Calculated properties

ωB97M-V/SMD//B3LYP-D4 with no outer waters gives [Ni(CH₃S)(H₂O)₅]⁺ in aqueous solution (octahedral, triplet, ligand bound by 1 thiol S; ligand, in any protonation state: methanethiolate) an IAO charge on Ni of 1.30 e, an intrinsic atomic orbital charge on the methanethiolate ligand of -0.70 e, an average net charge per water ligand from IAO population analysis of 0.08 e, a maximum hydrogen IAO charge of 0.432 e and a spin population at the Ni center of 1.73.